Calculated properties

r2SCAN gives BaMgAsCl (space group P4/nmm, no. 129) a mean electron mass of 0.35 electron masses.
r2SCAN+D3(BJ) gives monoclinic GaTe a lowest optical phonon at the zone centre (negative if imaginary) of 41.08 cm⁻¹.